magnesium zinc oxide Mg2ZnO3 (space group Immm), (010) surface plane, 6.4 Å film by GGA-PBE -> CBM depth below vacuum 2.72 eV
calcium cadmium antimonide CaCd2Sb2 (space group P-3m1), (10-11) surface plane, 14.2 Å film by PBE+D3(BJ) -> CBM depth below vacuum 3.87 eV
(11-20)-oriented ordered Si0.5Ge0.5 surface (space group R-3m), 7.9 Å film, hydrogen-capped by GGA-PBE -> CBM depth below vacuum 3.36 eV
(110)-oriented Ge2N2O surface (space group Imm2), 11.8 Å film by GGA-PBE -> CBM depth below vacuum 5.12 eV
SnGeS2Se2 (space group P2/m), ultrathin sheet, 2 layers by PBEsol+D3(BJ) -> CBM depth below vacuum 5.59 eV
(100)-oriented In2NAs surface (space group Pmn21), 3.9 Å film by GGA-PBE -> CBM depth below vacuum 3.64 eV
bismuth vanadium oxide BiVO4 (space group P4/nbm), (100) surface plane, 11.2 Å film by r2SCAN+rVV10 -> CBM depth below vacuum 5.32 eV
(110)-oriented AlInGaPSb2 surface (space group C2221), 17.2 Å film by GGA-PBEsol -> CBM depth below vacuum 3.73 eV